DFT results

formula; space group; theory; remark; K/μ; P-wave velocity VP [km/s]; speed of sound (transverse waves) [km/s]; average sound speed v_avg [km/s]; θ_Debye [K]; glass limit of κ_lat [W/m-K]
cubic GaCr6Si; Pm-3; r2SCAN; metallic, and in good metals electrons carry most of the heat; 0.79; 6.07; 4.17; 4.54; 584; 1.5
hexagonal Sn3PdIrRhLa3; P-6; r2SCAN; metallic, and in good metals electrons carry most of the heat; 2.39; 4.08; 2.11; 2.36; 246; 0.56
cubic Sn2FeLa6; Fm-3m; r2SCAN; metallic, and in good metals electrons carry most of the heat; 1.85; 3.21; 1.80; 2.00; 190; 0.39
orthorhombic BeBrCl; Ima2; r²SCAN+rVV10; -; 1.55; 2.84; 1.67; 1.86; 191; 0.41
orthorhombic Mo5Nb6Ta; Cmmm; r2SCAN; metallic, and in good metals electrons carry most of the heat; 3.31; 5.53; 2.57; 2.89; 335; 0.90
matlockite-type strontium fluorobromide; P4/nmm; r2SCAN; -; 1.84; 3.94; 2.21; 2.46; 261; 0.59
Y(SeO3)F; P21/c; r2SCAN; -; 1.54; 5.21; 3.07; 3.40; 425; 1.1
La2Ni3PdSi4; P-4m2; r2SCAN; metallic, and in good metals electrons carry most of the heat; 2.06; 5.63; 3.05; 3.41; 398; 1.0